Relaxed structures from a DFT study of In on Ga's site at the perfect screw dislocation in GaP (F-43m)

They can include metastable forms and reference structures, such as a clean host or a free molecule. Learned potentials proposed many of the starting structures, and made any amorphous part.

The defect in the dipole's cell (Ga287InP288), relaxed in r2SCAN:
576
Lattice="20.4179 -18.8984 1.9269 19.8643 18.8984 -1.9277 0 0 15.4207" pbc="T T T"
Ga 28.944 9.84 -0.939
P 13.311 8.982 -0.713
P 26.703 9.103 -0.727
Ga 13.306 6.623 -0.643
Ga 15.535 9.786 -0.571
Ga 24.45 13.037 -0.574
P 17.796 5.888 -0.48
P 24.483 5.944 -0.539
Ga 20.018 6.696 -0.464
P 20.008 9.057 -0.507
Ga 22.233 9.865 -0.545
P 15.533 12.147 -0.54
P 22.224 12.228 -0.488
Ga 17.753 12.957 -0.455
Ga 17.825 3.53 -0.338
P 17.732 15.316 -0.315
Ga 19.944 16.137 -0.287
Ga 39.159 0.387 0.02
P 19.875 18.492 -0.033
Ga 5.566 0.461 0.096
In 28.913 0.494 0.344
P 24.682 -3.538 0.381
Ga 13.575 -2.842 0.368
P 5.476 2.807 0.37
Ga 34.586 3.468 0.402
Ga 26.899 -2.728 0.466
P 32.364 2.623 0.551
Ga 7.701 3.556 0.609
Ga 11.349 -6.051 0.741
P 11.393 -3.733 0.661
P 7.701 5.926 0.713
P 29.22 -6.676 0.817
Ga 30.079 6.692 0.864
P 30.082 9.054 0.942
Ga 9.933 6.67 1.03
P 9.939 9.037 0.953
P 9.088 -6.698 1.071
Ga 31.439 -5.904 1.156
P 31.417 -3.507 1.247
Ga 27.832 3.692 1.248
P 27.822 6.02 1.177
Ga 12.179 9.782 1.167
Ga 25.588 9.888 1.24
P 12.238 2.679 1.296
P 14.439 5.856 1.327
P 25.589 12.254 1.308
Ga 6.768 -2.661 1.45
Ga 16.665 6.656 1.425
Ga 23.364 6.728 1.396
P 16.658 9.018 1.373
P 23.359 9.09 1.367
Ga 18.881 9.824 1.421
Ga 14.405 12.932 1.373
P 4.555 -3.497 1.518
Ga 33.664 -2.809 1.52
P 10.303 -0.552 1.502
P 25.632 2.794 1.523
Ga 14.454 3.493 1.472
P 21.142 5.919 1.471
P 18.871 12.185 1.467
Ga 21.092 12.995 1.463
P 18.949 2.741 1.625
Ga 21.163 3.558 1.61
P 21.061 15.353 1.613
P 33.521 -0.457 1.819
Ga 12.44 0.354 1.846
Ga 25.562 0.421 1.844
P 23.385 -0.383 1.928
Ga 2.201 0.423 1.923
Ga 19.024 0.388 1.902
Ga 35.77 0.358 1.922
P 16.82 -0.434 1.951
P 6.688 -0.323 2.003
P 19.227 -16.156 2.198
Ga 21.441 -15.337 2.215
P 21.33 -3.55 2.207
Ga 16.884 -2.791 2.191
Ga 23.543 -2.731 2.247
P 21.416 -12.977 2.349
P 14.672 -3.604 2.315
P 35.729 2.706 2.284
Ga 4.362 3.587 2.309
Ga 16.936 -12.251 2.392
Ga 23.638 -12.173 2.424
P 16.93 -9.887 2.444
Ga 19.154 -9.079 2.397
P 19.143 -6.718 2.351
Ga 14.682 -5.963 2.443
Ga 21.364 -5.909 2.357
P 14.709 -13.059 2.484
P 23.635 -9.81 2.453
P 25.862 -6.643 2.515
P 28.118 -3.483 2.532
Ga 10.196 -2.8 2.498
Ga 25.861 -9.004 2.585
P 8.826 2.886 2.623
Ga 31.218 3.494 2.623
Ga 12.458 -9.105 2.651
P 12.46 -6.75 2.667
Ga 28.102 -5.861 2.69
P 31.219 5.865 2.72
Ga 8.745 0.565 2.895
Ga 28.948 9.858 2.919
Ga 28.855 0.58 3.036
P 11.079 5.87 3.024
P 32.6 -6.759 3.077
Ga 7.963 -5.86 3.059
P 28.958 2.908 3.15
Ga 11.078 3.498 3.121
P 13.3 9.015 3.143
P 26.708 9.11 3.143
P 7.987 -3.484 3.218
Ga 30.328 -2.798 3.248
Ga 13.308 6.648 3.214
Ga 26.703 6.752 3.151
P 24.483 5.949 3.319
P 20.006 9.05 3.347
Ga 15.53 9.797 3.283
Ga 22.23 9.859 3.309
P 15.524 12.16 3.314
Ga 24.448 13.029 3.275
P 34.814 -3.606 3.426
Ga 24.504 3.588 3.44
P 17.79 5.877 3.375
Ga 20.013 6.689 3.389
P 22.224 12.22 3.364
Ga 17.746 12.964 3.4
Ga 3.409 -2.723 3.502
P 15.589 2.701 3.457
Ga 17.812 3.515 3.518
P 17.72 15.325 3.541
Ga 37.027 -2.792 3.551
P 22.288 2.777 3.556
Ga 19.933 16.143 3.571
P 3.268 -0.377 3.832
P 36.966 -0.434 3.788
P 26.788 -0.332 3.776
Ga 15.628 0.356 3.82
Ga 22.324 0.422 3.832
Ga 39.171 0.388 3.841
P 19.851 18.498 3.832
P 13.382 -0.459 3.92
P 20.137 -0.407 3.855
Ga 5.448 0.428 3.916
Ga 32.579 0.358 3.898
P 22.566 -16.122 4.12
P 18.005 -3.582 4.132
Ga 20.216 -2.762 4.107
Ga 18.089 -15.381 4.154
P 24.689 -3.503 4.235
Ga 13.524 -2.809 4.223
P 5.488 2.798 4.226
P 18.065 -13.019 4.298
Ga 20.289 -12.207 4.285
P 20.281 -9.845 4.327
P 22.497 -6.675 4.309
Ga 18.028 -5.941 4.273
Ga 26.904 -2.673 4.311
P 30.45 -0.561 4.3
Ga 34.597 3.495 4.275
P 24.76 -12.954 4.357
Ga 15.812 -9.11 4.388
Ga 22.507 -9.038 4.365
P 15.808 -6.75 4.356
Ga 24.723 -5.867 4.398
P 32.38 2.681 4.448
Ga 13.589 -12.27 4.456
Ga 26.984 -12.168 4.529
P 13.589 -9.912 4.529
P 26.984 -9.81 4.535
P 11.278 -3.508 4.497
Ga 7.691 3.672 4.505
Ga 11.299 -5.902 4.59
P 7.685 6.003 4.582
P 29.229 -6.702 4.675
Ga 30.072 6.673 4.714
Ga 29.221 -9.062 4.755
P 9.942 9.046 4.81
P 30.078 9.039 4.79
P 9.08 -6.672 4.933
Ga 9.938 6.683 4.885
Ga 31.491 -6.055 5.001
P 27.835 5.945 5.042
P 31.535 -3.735 5.08
Ga 12.18 9.786 5.054
Ga 25.576 9.895 5.096
P 12.225 2.631 5.18
Ga 27.831 3.58 5.156
P 14.433 5.838 5.178
P 16.656 9.014 5.223
P 23.353 9.086 5.223
P 25.573 12.252 5.168
Ga 14.407 12.927 5.242
Ga 6.787 -2.698 5.278
Ga 14.446 3.469 5.335
P 21.136 5.92 5.326
Ga 16.659 6.649 5.278
Ga 23.358 6.724 5.253
Ga 18.881 9.823 5.273
P 18.875 12.186 5.316
Ga 21.098 12.998 5.314
P 4.562 -3.512 5.365
Ga 33.719 -2.843 5.373
P 25.611 2.809 5.386
Ga 8.717 0.522 5.512
P 18.947 2.741 5.477
Ga 21.161 3.561 5.462
P 21.072 15.359 5.46
P 33.785 -0.485 5.693
P 16.814 -0.442 5.749
Ga 19.008 0.386 5.729
Ga 25.682 0.462 5.678
P 6.58 -0.372 5.79
P 23.471 -0.366 5.776
Ga 2.194 0.423 5.808
Ga 35.936 0.364 5.78
Ga 12.351 0.318 5.915
P 19.226 -16.158 6.046
Ga 16.875 -2.796 6.032
Ga 21.44 -15.342 6.064
P 14.664 -3.613 6.139
P 21.343 -3.54 6.069
Ga 23.557 -2.716 6.11
P 35.759 2.705 6.135
Ga 4.359 3.586 6.148
P 21.417 -12.982 6.202
P 19.149 -6.711 6.211
Ga 21.372 -5.901 6.215
Ga 16.941 -12.24 6.25
Ga 23.64 -12.175 6.279
P 16.934 -9.878 6.304
P 23.632 -9.815 6.307
Ga 19.159 -9.072 6.255
Ga 14.679 -5.972 6.284
P 14.716 -13.042 6.352
Ga 25.86 -9.025 6.434
P 25.853 -6.662 6.363
P 28.09 -3.518 6.36
P 8.821 2.761 6.412
Ga 12.452 -9.114 6.472
P 12.451 -6.754 6.462
Ga 28.085 -5.882 6.533
Ga 31.18 3.502 6.506
Ga 10.195 -2.894 6.566
P 30.446 -0.583 6.591
P 31.205 5.871 6.582
Ga 28.943 9.839 6.772
Ga 7.943 -5.872 6.927
Ga 30.343 -2.91 6.898
P 10.289 -0.569 6.909
P 11.066 5.864 6.874
P 32.598 -6.755 6.989
P 28.962 2.762 7.046
Ga 11.039 3.498 6.951
Ga 26.696 6.755 6.98
P 13.313 8.978 6.995
P 26.701 9.107 6.986
P 7.947 -3.51 7.105
Ga 13.307 6.621 7.066
Ga 15.536 9.784 7.138
Ga 24.448 13.039 7.136
P 17.795 5.889 7.231
P 24.479 5.947 7.174
Ga 20.016 6.697 7.246
P 20.007 9.058 7.203
Ga 22.231 9.866 7.165
P 15.535 12.145 7.169
P 22.223 12.229 7.222
P 34.814 -3.613 7.311
P 15.614 2.709 7.318
Ga 24.494 3.586 7.316
Ga 17.755 12.956 7.254
Ga 37.025 -2.795 7.421
Ga 3.423 -2.714 7.35
P 22.278 2.778 7.41
Ga 17.824 3.531 7.372
P 17.736 15.315 7.393
Ga 19.947 16.137 7.422
Ga 32.509 0.317 7.544
P 3.351 -0.365 7.689
P 20.116 -0.402 7.697
P 26.719 -0.374 7.675
P 36.971 -0.441 7.701
Ga 15.786 0.366 7.671
Ga 22.323 0.421 7.658
Ga 39.165 0.388 7.726
P 19.88 18.492 7.674
P 13.637 -0.486 7.756
Ga 5.567 0.461 7.805
P 22.56 -16.12 7.977
Ga 18.104 -15.37 8.01
P 17.99 -3.575 7.984
Ga 20.204 -2.757 7.958
Ga 28.856 0.524 7.956
Ga 20.295 -12.205 8.138
Ga 18.019 -5.936 8.127
P 24.702 -3.515 8.092
Ga 13.574 -2.842 8.079
P 5.476 2.807 8.079
Ga 34.59 3.471 8.115
P 18.074 -13.013 8.152
P 24.762 -12.951 8.215
P 20.285 -9.845 8.181
Ga 15.803 -9.103 8.245
Ga 22.509 -9.039 8.22
P 15.796 -6.741 8.212
P 22.5 -6.678 8.165
Ga 26.927 -2.701 8.184
Ga 13.577 -12.254 8.316
Ga 24.726 -5.875 8.253
P 32.37 2.631 8.273
Ga 7.701 3.555 8.319
Ga 26.982 -12.148 8.413
P 13.571 -9.885 8.385
P 26.986 -9.792 8.403
P 11.393 -3.734 8.372
P 7.701 5.925 8.422
P 29.224 -6.681 8.527
Ga 11.348 -6.052 8.451
Ga 29.228 -9.05 8.614
Ga 30.077 6.687 8.575
Ga 9.933 6.668 8.741
P 9.94 9.034 8.663
P 30.081 9.05 8.651
P 9.088 -6.698 8.781
Ga 31.447 -5.92 8.865
P 27.824 6.005 8.879
Ga 12.182 9.772 8.876
P 31.435 -3.529 8.953
P 12.238 2.679 9.007
Ga 27.833 3.672 8.957
P 14.439 5.856 9.038
Ga 25.585 9.893 8.95
P 25.588 12.258 9.019
Ga 16.664 6.656 9.136
Ga 23.361 6.73 9.108
P 16.657 9.018 9.084
P 23.357 9.092 9.078
Ga 18.88 9.825 9.132
Ga 14.408 12.927 9.083
P 4.554 -3.496 9.228
Ga 33.677 -2.813 9.229
Ga 6.767 -2.66 9.16
P 10.302 -0.552 9.212
P 25.629 2.797 9.236
Ga 14.453 3.494 9.183
P 21.139 5.921 9.182
P 18.87 12.185 9.179
Ga 21.091 12.995 9.174
P 18.946 2.742 9.336
Ga 21.16 3.56 9.321
P 21.06 15.353 9.324
P 33.553 -0.46 9.525
P 23.407 -0.379 9.63
Ga 2.205 0.423 9.632
Ga 12.439 0.354 9.557
Ga 19.02 0.389 9.613
Ga 25.59 0.426 9.551
Ga 35.792 0.36 9.628
P 16.817 -0.434 9.662
P 6.687 -0.322 9.714
P 19.229 -16.155 9.907
Ga 21.442 -15.336 9.924
P 21.335 -3.547 9.916
Ga 16.883 -2.791 9.902
P 14.67 -3.605 10.025
Ga 23.549 -2.726 9.957
P 35.736 2.707 9.994
Ga 4.363 3.587 10.019
P 21.417 -12.976 10.059
Ga 16.937 -12.25 10.102
Ga 23.639 -12.172 10.133
Ga 19.156 -9.078 10.107
P 19.145 -6.716 10.06
Ga 21.367 -5.906 10.067
P 14.709 -13.058 10.196
P 16.931 -9.886 10.154
P 23.636 -9.809 10.163
P 25.865 -6.64 10.224
Ga 14.681 -5.964 10.153
P 28.132 -3.487 10.24
Ga 10.196 -2.799 10.209
Ga 25.862 -9.003 10.294
P 8.825 2.886 10.333
Ga 31.221 3.499 10.333
Ga 12.456 -9.108 10.361
P 12.459 -6.752 10.376
Ga 28.106 -5.863 10.398
P 31.221 5.869 10.431
Ga 8.744 0.565 10.606
Ga 28.887 0.566 10.564
Ga 28.948 9.859 10.627
P 11.079 5.87 10.735
P 32.607 -6.772 10.785
Ga 7.963 -5.859 10.769
P 28.969 2.887 10.838
Ga 11.078 3.498 10.832
P 26.708 9.11 10.848
P 7.986 -3.483 10.929
Ga 30.353 -2.819 10.939
Ga 13.308 6.648 10.926
Ga 26.705 6.752 10.851
P 13.3 9.014 10.857
P 24.483 5.951 11.028
Ga 15.53 9.797 10.995
Ga 22.229 9.86 11.021
P 15.523 12.159 11.027
Ga 24.447 13.03 10.986
P 34.821 -3.612 11.135
P 17.789 5.878 11.086
Ga 20.012 6.69 11.101
P 20.005 9.051 11.058
P 22.223 12.221 11.075
Ga 17.745 12.964 11.113
Ga 3.408 -2.722 11.213
P 15.589 2.702 11.168
Ga 17.811 3.516 11.229
Ga 24.502 3.59 11.151
Ga 37.034 -2.793 11.26
P 22.286 2.778 11.265
P 17.718 15.325 11.255
Ga 19.932 16.143 11.284
P 3.267 -0.376 11.543
P 36.983 -0.436 11.493
P 26.834 -0.326 11.465
Ga 15.627 0.356 11.531
Ga 22.329 0.423 11.531
Ga 39.183 0.388 11.549
P 19.85 18.498 11.547
P 13.381 -0.458 11.63
P 20.14 -0.407 11.558
Ga 5.448 0.429 11.627
Ga 32.613 0.361 11.586
P 22.567 -16.122 11.829
P 18.006 -3.581 11.841
Ga 20.217 -2.761 11.815
Ga 18.093 -15.379 11.864
P 24.698 -3.499 11.943
Ga 13.524 -2.808 11.933
P 30.483 -0.571 11.897
P 5.487 2.799 11.937
P 18.068 -13.017 12.008
Ga 20.291 -12.206 11.995
P 20.282 -9.844 12.036
P 22.5 -6.673 12.018
Ga 18.029 -5.94 11.982
Ga 26.914 -2.666 12.013
Ga 34.602 3.498 11.984
P 24.76 -12.954 12.067
Ga 15.813 -9.108 12.098
Ga 22.508 -9.036 12.075
P 15.809 -6.748 12.066
Ga 24.726 -5.864 12.108
Ga 13.591 -12.267 12.168
Ga 26.984 -12.168 12.239
P 13.591 -9.909 12.239
P 26.984 -9.811 12.244
P 11.277 -3.507 12.207
P 32.388 2.684 12.155
Ga 7.69 3.673 12.215
Ga 11.299 -5.902 12.3
P 7.684 6.003 12.292
P 29.229 -6.705 12.384
Ga 30.074 6.679 12.421
Ga 29.22 -9.065 12.465
P 9.941 9.047 12.522
P 30.079 9.045 12.499
P 9.08 -6.671 12.642
Ga 9.937 6.684 12.596
Ga 31.495 -6.071 12.706
P 27.836 5.95 12.737
P 31.546 -3.758 12.776
Ga 27.835 3.586 12.836
Ga 12.178 9.788 12.767
Ga 25.577 9.892 12.804
P 12.225 2.631 12.892
P 14.433 5.838 12.891
P 16.656 9.014 12.935
P 23.354 9.086 12.933
P 25.574 12.25 12.877
Ga 6.786 -2.697 12.989
Ga 14.446 3.469 13.046
P 21.137 5.92 13.036
Ga 16.659 6.65 12.99
Ga 23.359 6.724 12.963
Ga 18.881 9.823 12.985
P 18.874 12.186 13.028
Ga 14.404 12.928 12.954
Ga 21.097 12.999 13.025
P 4.561 -3.511 13.077
Ga 33.722 -2.847 13.078
P 25.618 2.809 13.089
Ga 8.717 0.523 13.223
P 18.948 2.741 13.187
Ga 21.162 3.56 13.171
P 21.071 15.36 13.172
P 33.814 -0.488 13.383
Ga 19.012 0.386 13.436
Ga 25.687 0.458 13.357
P 6.579 -0.372 13.502
P 16.816 -0.441 13.457
P 23.472 -0.366 13.471
Ga 2.193 0.423 13.521
Ga 35.957 0.365 13.482
Ga 12.351 0.318 13.626
Ga 16.876 -2.795 13.741
P 19.229 -16.157 13.757
Ga 21.443 -15.341 13.775
P 14.665 -3.611 13.849
P 21.343 -3.54 13.777
Ga 23.558 -2.717 13.816
P 35.763 2.705 13.844
P 21.418 -12.982 13.912
P 19.149 -6.71 13.92
Ga 21.372 -5.901 13.924
Ga 4.359 3.586 13.859
Ga 16.944 -12.238 13.96
Ga 23.64 -12.175 13.988
P 16.936 -9.876 14.014
P 23.631 -9.816 14.017
Ga 19.16 -9.072 13.965
Ga 14.68 -5.97 13.993
P 14.72 -13.038 14.062
Ga 25.86 -9.026 14.143
P 25.852 -6.664 14.073
P 28.091 -3.518 14.067
P 8.821 2.762 14.123
Ga 12.454 -9.11 14.182
P 12.452 -6.751 14.172
Ga 28.084 -5.881 14.241
P 30.51 -0.623 14.166
Ga 31.199 3.536 14.208
Ga 10.196 -2.893 14.277
P 31.22 5.897 14.29
Ga 7.943 -5.873 14.637
Ga 30.352 -2.922 14.58
P 10.289 -0.569 14.619
P 11.066 5.865 14.585
P 32.594 -6.753 14.704
P 28.977 2.861 14.732
Ga 11.039 3.498 14.662
Ga 26.7 6.75 14.685
P 7.947 -3.51 14.816
P 34.807 -3.611 15.025
P 15.615 2.708 15.029
Ga 24.499 3.582 15.022
Ga 37.019 -2.794 15.133
Ga 3.422 -2.714 15.062
P 22.281 2.776 15.119
Ga 32.526 0.308 15.218
P 3.349 -0.365 15.402
P 20.119 -0.402 15.404
P 26.616 -0.425 15.381
P 36.964 -0.44 15.417
Ga 15.789 0.366 15.381
Ga 22.327 0.419 15.361
P 13.639 -0.486 15.467
P 22.56 -16.12 15.689
Ga 18.106 -15.369 15.72
P 17.992 -3.574 15.694
Ga 20.206 -2.757 15.666
Ga 20.295 -12.207 15.849
Ga 18.021 -5.934 15.837
P 18.074 -13.013 15.863
P 24.761 -12.951 15.925
P 20.282 -9.848 15.891
Ga 22.505 -9.045 15.931
P 15.798 -6.736 15.922
P 22.491 -6.688 15.875
Ga 13.587 -12.238 16.025
Ga 15.808 -9.097 15.955
Ga 24.715 -5.891 15.964
Ga 26.981 -12.147 16.124
P 13.577 -9.874 16.095
P 26.985 -9.792 16.113
Ga 29.227 -9.047 16.325
